At the HSE06 level, a neutral Fe vacancy (4-fold site) in MgFe6P4 in P-6m2 (33-atom cell) (remark: doubtful: the average over energy may be far from the value at the Fermi level itself, and can even change the other way) shows a mean density of states in a window of roughly ±0.4 eV centred on E_F of 0.353 states/eV per atom.

According to vdW-DF-cx, an oxygen dopant on a fluorine site in rhombohedral PdPbF6 in #148 (1 in 24) has a total magnetic moment per cell of 1 μB and a max. atomic spin moment m_s of 0.599 μB.

At the PBEsol level, rhombohedral LaBiPbSnO6 in #146 shows a static k value of 29.4.

At the HSEsol level, cubic VRu2Ga in #225 shows a mean density of states in a window of roughly ±0.4 eV centred on E_F of 0.064 states/eV per atom.

According to r²SCAN+SOC, Nb2Mo3 in P4/mmm has a mean density of states in a window of roughly ±0.2 eV centred on E_F of 0.583 states/eV per atom.

According to HSEsol+SOC, a (100) thin film of SrAg5In (about 7 Å thick, with Hg for the outermost Ag) has a computed E_gap of 0.00 eV.

According to PBEsol, the (11-20) face of hexagonal Sc4SnC2Se in #187 (6.8 Å film) has a mean density of states in a window of roughly ±0.2 eV centred on E_F of 0.255 states/eV per atom.

According to PBEsol, a neutral missing oxygen atom in tetragonal VGeO4 in #82 (30-atom cell) has a mean density of states in a window of roughly ±0.4 eV centred on E_F of 0.359 states/eV per atom, an electron spin polarization in an energy window around E_F of 89.53 %, a total magnetic moment per cell of 5 μB and a max. atomic spin moment m_s of 1.201 μB.